orthorhombic KLaSi(CN2)4 (#18)
functional: DFT (r2SCAN)
volume: 16.6 Å³ per atom

Sr3Pd2As3 (Cmcm)
functional: DFT (r2SCAN)
volume: 24.7 Å³ per atom

rhombohedral LaAlO3 (#167), Ca_i
functional: the study of a defect (r²SCAN, against HSE06's band edges, with one trapped carrier's self-interaction removed)
defect's formation energy in mid-gap, under the growth that favours it: 6.27 eV
interstitial's formation energy in mid-gap, from its element: 5.46 eV

monoclinic TiVO4 (#13)
functional: r²SCAN+U
calculated band gap: 0.36 eV

orthorhombic TiW3B4 (#25), (110) surface
functional: DFT (r2SCAN)
surface energy: 2.82 J/m²

tetragonal ordered Ba0.75Ca0.25TiO3 (#107)
functional: hybrid DFT (HSE06)
calculated band gap with spin-orbit coupling: 3.45 eV

hexagonal Sc3Bi2Se (#194), (10-10) surface
functional: RPBE
adsorption energy of N by RPBE: -0.34 eV

tetragonal AgCuZnSnTe4 (#82), (112) surface
functional: r²SCAN+rVV10
remark: may be polar
surface energy: 0.48 J/m²